Task: estimate the ωB97M-V//ωB97X-D3(BJ) result for gaseous InCl(OH) (name: chloro(hydroxo)indium).
Answer: contribution of indium 5s atomic orbitals to the molecular orbital holding the excess electron in the relaxed anion 48 %, contribution of indium 5p atomic orbitals to the molecular orbital holding the excess electron in the relaxed anion 17 %, contribution of oxygen 2p atomic orbitals to the molecular orbital holding the excess electron in the relaxed anion 15 %, contribution of chlorine 3p atomic orbitals to the molecular orbital holding the excess electron in the relaxed anion 14 %, contribution from outside the free atoms' occupied shells to the extra electron's orbital in the optimised anion 4 % and root-mean-square radius of the excess electron's orbital at the optimized anion geometry 2.1 Å

Q: What does ωB97M-V//ωB97X-D3(BJ) give for gaseous InFBr2 (name: dibromofluoroindium)?
A: The contribution of indium 5s atomic orbitals to the molecular orbital holding the excess electron in the relaxed anion is 41 %, the contribution of bromine 4p atomic orbitals to the molecular orbital holding the excess electron in the relaxed anion is 28 %, the contribution of indium 5p atomic orbitals to the molecular orbital holding the excess electron in the relaxed anion is 19 %, the contribution of fluorine 2p atomic orbitals to the molecular orbital holding the excess electron in the relaxed anion is 6 %, the contribution from outside the free atoms' occupied shells to the extra electron's orbital in the optimised anion is 7 % and the root-mean-square radius of the excess electron's orbital at the optimized anion geometry is 2.2 Å.